Task: estimate the r²SCAN result for tetragonal BaSrTe₂ (space group P4/mmm, No. 123) (-1% axial strain in the [001] direction).
Answer: energy difference ΔE with respect to the unstrained lattice 1.060 meV/atom and uniaxial normal stress (compression negative) -0.797 GPa

Q: What does Tersoff (force field) give for tetragonal GeSi₃ (space group P-4m2, No. 115) (uniaxial strain ∥ [100]: +2.4%, transverse dimensions constant)?
A: The energy difference ΔE with respect to the unstrained lattice is 6.304 meV/atom and the uniaxial normal stress (compression negative) is 4.032 GPa.

Q: What does TM give for trigonal As₂BGa (space group P3m1, No. 156) (ε_biax = +2.4% in the (0001) plane)?
A: The energy difference ΔE with respect to the unstrained lattice is 12.45 meV/atom and the average in-plane stress (σxx + σyy)/2 (tensile > 0) is 4.727 GPa.

Q: What does PET-MAD-S 1.6 (machine-learned potential) give for M-type LuTaO4 (space group C2/c) (-2.4% biaxial strain in the (001) plane)?
A: The energy difference ΔE with respect to the unstrained lattice is 12.23 meV/atom and the average in-plane stress (σxx + σyy)/2 (tensile > 0) is -7.176 GPa.

Q: What does HSE give for hexagonal CuIn (space group P6₃/mmc, No. 194) (-1.5% axial strain in the [1-100] direction) (remark: doubtful: the k-mesh, or the interpolation on it, may be too coarse)?
A: The energy difference ΔE with respect to the unstrained lattice is 1.201 meV/atom and the uniaxial normal stress (compression negative) is -1.122 GPa.

Task: estimate the HSE result for coloradoite (mercury(II) telluride) (ε_biax = -3% in the (001) plane).
Answer: energy difference ΔE with respect to the unstrained lattice 8.655 meV/atom and average in-plane stress (σxx + σyy)/2 (tensile > 0) -1.356 GPa

Q: What does GGA-PBEsol give for cubic GeSi₇ (space group P-43m, No. 215) (+1.2% axial strain in the [111] direction)?
A: The energy difference ΔE with respect to the unstrained lattice is 1.551 meV/atom and the uniaxial normal stress (compression negative) is 2.041 GPa.

Q: What does GGA-PBEsol give for Lu2OSeF2 (space group R-3m) (-1% biaxial strain in the (11-20) plane)?
A: The energy difference ΔE with respect to the unstrained lattice is 1.883 meV/atom and the average in-plane stress (σxx + σyy)/2 (tensile > 0) is -2.129 GPa.